DFT (r2SCAN) gives pyrite-type CuTe2(210) surface (outermost layer half a layer of Te, subsurface Cu, 2 Te and Cu) a workfunction of 4.88 eV. DFT (r2SCAN) gives the (001) surface plane of calcium platinum silicide (CaPtSi3) (space group I4mm) (outermost layer Ca, subsurface Si) a workfunction of 2.32 eV. DFT (r2SCAN) predicts that the (20-1) surface of Y3CoSi3 (space group C2/m) (ending in Y over Y and YSi) has a workfunction of 2.51 eV. DFT (r2SCAN) predicts that Zr2As2TeSe(011) surface (space group Imm2) (outermost layer Se, subsurface As) has a workfunction of 5.10 eV. DFT (r2SCAN) predicts that the (101) surface plane of erbium iron germanide (ErFe2Ge2) (space group I4/mmm) (outermost layer Er, subsurface Fe) has a workfunction of 2.76 eV. DFT (r2SCAN) gives the (110) surface of Ba5Ti4MoO15 (space group Cmmm) (ending in TiO2 over BaO, TiO2, BaO, TiO2, BaO and MoO2) a workfunction of 3.29 eV. DFT (r2SCAN) gives the (001) surface of WMoO4 (space group P-1) (ending in O over O and Mo) a workfunction of 3.93 eV. DFT (r2SCAN) predicts that the (001) surface of Cr3GeN (space group P-421m) (ending in 2 Cr over 2 N) has a workfunction of 4.25 eV.